Simulation summary

With HSE, we obtain for a complex of a Si-on-Al substitution and an O-on-N substitution in aluminum nitride (AlN) (charge -1, spin 1/2, about Cs symmetry, nucleus: Al with 4 N at 1.87 to 1.91 Å, 5.13 Å from the atom with the most spin, mean of 2 alike) (remark: the isotropic part lacks core polarization) a ²⁷Al Fermi contact coupling A_iso of 19.5 MHz and a ²⁷Al anisotropic hyperfine constant b (A∥ = a + 2b) of 0.87 MHz.
With HSE, we obtain for a complex of a Ge-on-Al substitution and a Ge-on-Al substitution in sapphire (aluminium oxide) (charge -1, spin 1/2, about C1 symmetry, nucleus: Al with 6 O at 1.82 to 1.99 Å, 2.85 Å from the atom with the most spin) (remark: this charge is never the stable one; the isotropic part lacks core polarization) a ²⁷Al Fermi contact coupling A_iso of -4.78 MHz and a ²⁷Al anisotropic hyperfine constant b (A∥ = a + 2b) of 0.49 MHz.